Simulation summary

Within r2SCAN+rVV10, a free-standing (110) slab of tetragonal (P42/nmc) Hf₀.₅Zr₀.₅O₂ with 6 cation layers (indexed on a 3.6 × 3.6 × 5.2 Å cell, Hf and Zr in alternate planes, with 2 HCl taken up on each face per 26 Å² cell) (remark: not checked against measurements) is found to have a total energy of the corresponding bulk phase relative to the bulk m-phase (P21/c) of 94.9 meV per cation.

Within HSE06 on r2SCAN+rVV10 geometries, a free-standing (101) slab of tetragonal (P42/nmc) ZrO₂ with 2 cation layers (indexed on a 3.6 × 3.6 × 5.2 Å cell, in-plane lattice relaxed, with areas as cut, bare) (remark: not checked against measurements) is found to have a total energy of the corresponding bulk phase relative to the bulk m-phase (P21/c) of 95.3 meV per cation.

a slab model of the cubic HfO₂ (100) surface (Fm-3m, free-standing, 4 cation layers) (bare) was studied in LDA on r2SCAN+rVV10 geometries (remark: not checked against measurements), where its total energy of the corresponding bulk phase relative to the bulk m-phase (P21/c) equals 166.0 meV per cation.